First-principles data

| compound | space group | theory | absorption of a small sphere in water (400 to 700 nm) [μm²/μm³] | absorption of a small sphere in water (700 to 1350 nm) [μm²/μm³] |
|---|---|---|---|---|
| Y6CuAl2 | P42/mnm | r²SCAN | 22 | 6.2 |